DFT results

rev-vdW-DF2 run on HCN adsorbed on Ir(111) precovered with 6.8 CN per nm², 1.03 nm² cell (remark: the search may have missed a lower arrangement of the layer) finished: shortest N–Ir bond length between adsorbate and surface = 1.97 Å, intra-adsorbate C–H bond length = 1.08 Å, intra-adsorbate C–N bond length = 1.15 Å
rev-vdW-DF2 run on CH3NC(CH3)O adsorbed on Ni(111) (remark: this method missed its lab check) finished: ΔE_form (ref. CH4(g), NH3(g), H2O(g), H2(g)) = 2.27 eV
HSE06 run on zinc-blende SiGe (F-43m), W on Si's site, an ordered alloy, net spin 2 μB at charge 0 and 1 μB at charge -1 (remark: the same atoms are lower as another defect; the spin is unsure) finished: E(0/1-) - E_VBM = 1.06 eV, E_CBM - E(0/1-) = 0.03 eV
rev-vdW-DF2 run on Mo(PF3)6 adsorbed on Mo(110) precovered with 6.8 O per nm², 1.75 nm² cell finished: maximum Mo–P bond distance in the adsorbate = 2.38 Å, maximum F–P bond distance in the adsorbate = 1.59 Å
HSE06 + Boltzmann transport with a constant mean free path run on CaNiGe (P4/nmm, #129), r2SCAN-optimized geometry (remark: not checked against measurements) finished: three-axis average of the transverse orbital MR at a field-mean free path product of 100 T nm = 1.1 %, three-axis average of the transverse orbital MR at a field-mean free path product of 1000 T nm = 35 %, orbital Δρ/ρ (B ∥ I, three-axis average, Bℓ = 100 T nm) = 0.52 %, orbital Δρ/ρ (B ∥ I, three-axis average, Bℓ = 1000 T nm) = 13 %
HSE06 run on beta-Si3N4 (P63/m), Mg on Si's site, charge 0, spin 1, about Cs symmetry, nucleus: Si with 4 N at 1.72 to 1.73 Å, 4.12 Å from the atom with the most spin, mean of 3 alike finished: spin density integrated over the atom's Voronoi cell = 0.000 electrons, s-orbital spin population in the atom's PAW sphere = -0.003 electrons, p-orbital spin population in the atom's PAW sphere = -0.008 electrons, d-projected spin magnetization within the atom's PAW sphere = 0.006 electrons
r2SCAN+rVV10 run on a free-standing (011) film of 8 cation layers cut from monoclinic (P21/c) ZrO2, with 2 H2O taken up on each face per 38 Å² cell (remark: the same calculation in HSE06 missed its lab check; sensitive to the arrangement of H; the k-mesh can miss a band edge) finished: bulk-referenced ionization potential (average of the two surfaces) = 6.72 eV
RPBE//r2SCAN+rVV10 run on clean TiN(100) surface after uptake of 1.4 Br atoms/nm², reaction 1/2 Br2(g) → Br(surface), 0.71 nm² surface cell (remark: not checked against measurements) finished: mean differential reaction energy over the range from zero to this coverage = -1.92 eV